DFT results

r2SCAN+rVV10 shifted to the HSE06 gap run on C20H22O6 in C2 finished: n(0) = 1.70, ε_inf = 2.89, refractive index at 589 nm = 1.73, double refraction at long wavelengths = 0.072, Δn(589 nm) = 0.079, Abbe number = 36
r2SCAN+U run on trigonal NaAlVF6 in P-31c, no. 163 finished: DOS effective mass md* of the conduction band = 0.59 m₀, Nc at room temperature = 1.1e+19 cm^-3, energy of the next same-spin conduction band above the lowest conduction band = 0.67 eV, splitting between the top valence band and the next same-spin band = 0.00 eV
r2SCAN meta-GGA run on TiMoAs in P-62m finished: B0 = 196 GPa
r2SCAN meta-GGA run on monoclinic Y3In2Ga2 in C2/m, no. 12 finished: average volume per atom = 25.0 Å^3/atom
HSE06 hybrid DFT run on CoMn3O8 in P63mc finished: theoretical band gap = 2.32 eV
r2SCAN meta-GGA run on tetragonal Y2Ru4Ge3P in P4mm, no. 99 finished: interband ε2 averaged over 800–2500 nm = 20
r2SCAN+rVV10 run on RbAg2Br4 in P42/mmc finished: plasma frequency = 1.91 eV, Fermi velocity vF (rms) = 2.68 ×10⁵ m/s, product of resistivity and mean free path = 36.6 ×10⁻¹⁶ Ω m², lowest Drude plasma frequency = 0.05 eV, largest principal plasma frequency = 2.34 eV, ρλ along the most favorable axis = 24.4 ×10⁻¹⁶ Ω m²
r2SCAN meta-GGA run on orthorhombic Ba3Ga2SnGe in Imm2, no. 44 finished: mean Bader charge on barium atoms = 1.18 e, mean Bader charge on gallium atoms = -0.50 e, mean Bader charge on tin atoms = -1.23 e, mean Bader charge on germanium atoms = -1.33 e
r2SCAN meta-GGA run on orthorhombic La3IrAg in Pnma, no. 62 finished: maximum ρλ over the transport axes = 40.5 ×10⁻¹⁶ Ω m²
r2SCAN meta-GGA run on CrMn2SbN in P4/mmm finished: shear modulus = 53.4 GPa, modulus of elasticity = 134 GPa, Poisson's ratio = 0.26, density = 6.81 g/cc, hydrostatic bulk modulus = 91.6 GPa, universal elastic anisotropy index = 0.07
r2SCAN meta-GGA run on orthorhombic BaRh2Ga5 in Immm, no. 71 finished: shear modulus = 33.6 GPa, modulus of elasticity = 80.8 GPa, Poisson's ratio = 0.20, density = 7.26 g/cc, hydrostatic bulk modulus = 41.6 GPa, universal elastic anisotropy index = 0.52
r2SCAN meta-GGA run on monoclinic Li3Ge3P7 in P21/m, no. 11 finished: conduction-band effective mass = 0.38 m₀
r2SCAN+rVV10 run on Na3Sr2YbBiAs2 in Amm2 finished: ratio of absorption cross-section to particle volume for a small sphere suspended in water at wavelengths of 400 to 700 nm = 5.3 μm²/μm³, ratio of absorption cross-section to particle volume for a small sphere suspended in water at wavelengths of 700 to 1350 nm = 1.3 μm²/μm³
r2SCAN meta-GGA run on monoclinic Pt8ZnAl2 in C2/m, no. 12 finished: mean Bader charge on platinum atoms = -0.65 e, mean Bader charge on zinc atoms = 0.74 e, mean Bader charge on aluminum atoms = 2.24 e
r2SCAN+rVV10 run on Na3SrEu2Sb2As in Amm2 finished: magnetization M = 1.56 Bohr magnetons per atom
r2SCAN meta-GGA run on monoclinic NiPd2Sn6 in P21/c, no. 14 finished: average volume per atom = 21.3 Å^3/atom